1. In3Ga5P2As6 in #160, (0001) plane strained biaxially by +0.8%: MACE-MPA-0+D3(BJ) (machine-learned potential) lowest zone-center optical phonon frequency (negative if imaginary) 24.85 1/cm
2. LaCN2F in #63: PET-MAD-S 1.6 (machine-learned potential) formation energy -1.93 eV per atom